formula	system	functional	remark	¹⁷O C_Q [MHz]
amorphous InGaZnO4 of low density (5.53 g/cm³)	O atom (bonded to 1 In, 1 Ga and 1 Zn; 3.49 Å from the defect) at an O vacancy (charge 0; the missing O was bonded to 2 In and 1 Ga; nearest metals In at 1.9 Å, In at 2.0 Å, Ga at 2.9 Å, Zn at 3.9 Å and Zn at 4.0 Å)	HSE06 on r2SCAN geometries	such values missed their lab check; a learned potential made the glass	5.53